| Formula | Symmetry | measured | Method | Result |
|---|---|---|---|---|
| zinc-blende beryllium sulfide | - | band gap 5.5 eV | GW (G0W0 from r²SCAN) | calculated energy band gap 4.89 eV |
| tetragonal Cr3Si4 | I4/mmm, tetragonal | - | r²SCAN | volume 11.6 Å³ per atom |
| hexagonal barium zinc orthosilicate | P6_3, hexagonal | - | r²SCAN | mass density 4.70 g/cm³; energy relative to competing phases 10 meV atom⁻¹; cohesive energy of the solid 5.59 eV/atom |
| tetragonal SnIn2MgSb4 | P-42m, tetragonal | - | HSE06 | calculated energy band gap 0.28 eV |